Calculated properties

Q: What does DFT (r2SCAN) give for rock-salt SeY [Fm-3m, no. 225] ((001) plane strained biaxially by +2%, remaining dimensions unchanged)?
A: The resistivity times mean free path, ρλ (in the basal plane) is 11.22 10⁻¹⁶ Ω m², the resistivity times mean free path, ρλ (along c) is 10.69 10⁻¹⁶ Ω m², the energy relative to the unstrained cell is 12.97 meV/atom and the mean in-plane stress, positive in tension is 4.046 GPa.